DFT results

A surface Ga atom (bonded to 5 O; 1.7 Å below the adsorbate-free surface's top heavy atom) beside the adsorbed product of the step Hf(NMe2)4 → Hf(NMe2)3* + NMe2* on bare (010)-oriented β-Ga2O3 surface (coverage = 0.73/nm2) was studied in r2SCAN on r2SCAN+rVV10 geometries (remark: the surface is metastable, as it has a lower form; the product may have lower forms), where its Bader atomic charge q(Ga) in the electronic ground state equals 1.95 e and its Bader charge on Ga in the core-hole state, including the charge of the hole equals 2.32 e.
A surface Ga atom (bonded to 3 As, and to O of the adsorbate; 0.5 Å below the adsorbate-free surface's top heavy atom) beside intact adsorbed hexafluoroacetylacetone (enol) on bare In0.5Ga0.5As(110) surface (coverage = 0.69/nm2) was studied in r2SCAN on r2SCAN+rVV10 geometries (remark: the alloy is an ordered stand-in), where its Bader atomic charge q(Ga) in the electronic ground state equals 0.93 e and its Bader charge on Ga in the core-hole state, including the charge of the hole equals 0.92 e.